First-principles data

crystal; space group; case; method; result
monoclinic Mo₂TiWTe₈; Pm; biaxial ε_∥ = +4.5%, (010) plane; DFT (LDA); D(E) averaged from about 0.4 eV below to about 0.4 eV above E_F 0.500 states/eV per atom
zhangpeishanite (BaFCl); -; under an applied pressure of 4.5 GPa; DFT-PBE; average electron effective mass 0.54 m0
NbAg5Sn2; Pmm2; -; DFT-r2SCAN; cell volume per atom 19.0 Å^3/atom
monoclinic ordered Ge₁.₅Si₁.₅N₄; Pm; -1% uniaxial deformation along [001]; MACE-MPA-0 (machine-learned potential); "strain energy 0.899 meV atom⁻¹; uniaxial stress (tension positive) -2.476 GPa"